Calculated properties

## β-Ga₂O₃ [C2/m, No. 12], defect pair of a vacancy on the oxygen sublattice and a nitrogen atom occupying an oxygen lattice site (V(O)–N(O)), defect charge -1, O sites with CN = 3 (host O–Ga 1.84–1.94 Å) and CN = 4 (host O–Ga 1.87–2.07 Å)
DFT-r2SCAN results
remark: such values missed their lab check, which had only other elements
initial-state shift in Ga 2p core-electron binding energy (ΔCEBE) from its perfect-crystal value, for a single atom 1.4 Å from the defect center: -0.20 eV
initial-state shift in Ga 2p core-electron binding energy (ΔCEBE) from its perfect-crystal value, for a single atom 2.2 Å from the defect center: -0.25 eV
initial-state shift in Ga 2p core-electron binding energy (ΔCEBE) from its perfect-crystal value, for a single atom 2.3 Å from the defect center: -0.63 eV
initial-state shift in Ga 2p core-electron binding energy (ΔCEBE) from its perfect-crystal value, for a single atom 2.5 Å from the defect center: -0.61 eV
initial-state shift in Ga 2p core-electron binding energy (ΔCEBE) from its perfect-crystal value, for a single atom 2.9 Å from the defect center: -0.21 eV
initial-state shift in Ga 2p core-electron binding energy (ΔCEBE) from its perfect-crystal value, for a single atom 3.2 Å from the defect center: -0.49 eV

## GaAs, tin atom occupying a gallium lattice site (Sn(Ga)), charge state +1
DFT-r2SCAN results
remark: such values missed their lab check, which had only other elements; one k-point can split like atoms by about 0.3 eV
Ga 2p ΔBE (initial state, defective minus perfect crystal, 11-atom average at 4.1 Å from the defect center): 0.25 eV

## GaN, defect pair of fluorine in an interstitial position and a phosphorus atom occupying a nitrogen lattice site (Fᵢ–P(N)), charge state -1
DFT-r2SCAN results
remark: such values missed their lab check, which had only other elements
initial-state shift in Ga 2p core-electron binding energy (ΔCEBE) from its perfect-crystal value, for a single atom 1.8 Å from the defect center: -0.52 eV
Ga 2p ΔBE (initial state, defective minus perfect crystal, 2-atom average at 2.2 Å from the defect center): -0.34 eV
Ga 2p ΔBE (initial state, defective minus perfect crystal, 2-atom average at 2.8 Å from the defect center): -0.59 eV
initial-state shift in Ga 2p core-electron binding energy (ΔCEBE) from its perfect-crystal value, for a single atom 3.0 Å from the defect center: -0.31 eV
initial-state shift in Ga 2p core-electron binding energy (ΔCEBE) from its perfect-crystal value, for a single atom 3.3 Å from the defect center: -0.30 eV
initial-state shift in Ga 2p core-electron binding energy (ΔCEBE) from its perfect-crystal value, for a single atom 3.9 Å from the defect center: -0.16 eV

## InGaZnO₄ [P2/m, No. 10], defect pair of a zinc-on-gallium antisite defect and a gallium-on-zinc antisite defect (Zn(Ga)–Ga(Zn)), host with row-type Ga–Zn order, defect in charge state q = 0
DFT-r2SCAN results
remark: such values missed their lab check, which had only other elements
initial-state shift in Ga 2p core-electron binding energy (ΔCEBE) from its perfect-crystal value, for a single atom 3.7 Å from the defect center: 0.04 eV
initial-state shift in Zn 2p core-electron binding energy (ΔCEBE) from its perfect-crystal value, for a single atom 4.3 Å from the defect center: -0.10 eV

## GaP, nitrogen atom occupying a phosphorus lattice site (N(P)), charge state 0
DFT-r2SCAN results
remark: such values missed their lab check, which had only other elements
Ga 2p ΔBE (initial state, defective minus perfect crystal, 4-atom average at 2.1 Å from the defect center): 0.43 eV
P 2p ΔBE (initial state, defective minus perfect crystal, 11-atom average at 3.8 Å from the defect center): 0.00 eV
Ga 2p ΔBE (initial state, defective minus perfect crystal, 4-atom average at 4.5 Å from the defect center): -0.08 eV
initial-state shift in P 2p core-electron binding energy (ΔCEBE) from its perfect-crystal value, for a single atom 5.4 Å from the defect center: -0.04 eV